When the reaction AlH(Cp)* → AlH* + (Cp)* on Al/Ru-terminated RuAl(110) is calculated with optB88-vdW//rev-vdW-DF2 (remark: this method puts whole depositions too far uphill; an adsorbate's ring lies on the surface, and has nearly left its metal), the reaction energy (each species adsorbed separately) is 0.01 eV.

We ran r2SCAN+rVV10 on the reaction SiH2CH3* → SiH2* + CH3* (decomposition of an adsorbed fragment; the group's CH3 moves to a surface Si atom that is two bonds from its site, and its Si atom bonds to a surface Ge atom that is two bonds from its site) at the two atoms of one dimer (Si-SiH2CH3 and Si-H) on otherwise clean Si0.5Ge0.5(001)(2×1) of an unrelaxed epilayer lattice-locked to silicon, −2.0% biaxial strain (2.36 nm² simulation cell) (remark: not checked against measurements; a state with two lone dangling bonds may have a lower, spin-polarized form; one random arrangement of the alloy; the reference surface relaxed to a lower form) and found that its reaction energy is -0.14 eV.

We ran ωB97M-V//r2SCAN+rVV10 on the ligand transfer F* + TiCl4 → Cl* + TiFCl3, which hands Cl to a top Hf atom (originally bonded to 6 F; already with 2 Cl in place of as many F) on HfF4 (100) (in-plane supercell area: 1.52 nm2) (remark: not checked against measurements; other bonds change too) and found that its reaction energy (from the separated reactants to the separated products) is 0.47 eV, its reaction energy (from the separated reactants to the adsorbed products, before desorption) is -0.66 eV and its desorption energy of the gaseous product is 1.13 eV.

We ran RPBE//rev-vdW-DF2 on adsorbed SiH2Cl2 → adsorbed SiHCl2 + adsorbed H on Co/Si-terminated CoSi(100) bearing 3.2 Me-amd ligands per nm² (1.56 nm² cell, Me-amd: N,N'-dimethylacetamidinate) (remark: not checked against measurements; it may split as it lands; the layer rearranges into a lower form than its reference; the layer has a lower arrangement that the search missed) and found that its reaction energy (each species adsorbed separately) is 0.67 eV.